| Crystal | Symmetry | Method | Remark | V2Ir3Al–V2Ir3In mixing energy (P4/mmm endmembers as reference) [meV per atom] |
|---|---|---|---|---|
| AlInIr6V4 | I4/mmm | PBEsol | doubtful: the cell and its end members may not have kept one structure | 30.10 |